We ran optB88-vdW//rev-vdW-DF2 on loss of one H atom from adsorbed CH₃CH(CH₃)NH₂ to the surface, forming CH₃CH(CH₃)NH* and H*, on Si-terminated CoSi₂(111) (remark: the same calculation in rev-vdW-DF2 missed its lab check) and found that its activation energy from the adsorbed reactant is 0.94 eV and its transition-state level on the energy profile, with the gas-phase reactant as zero is -0.32 eV. When CH₂CC* → CHCC* + H* on Mo(321) is calculated with r2SCAN+rVV10//rev-vdW-DF2 (remark: the same calculation in rev-vdW-DF2 missed its lab check), the activation energy from the adsorbed reactant is 0.53 eV.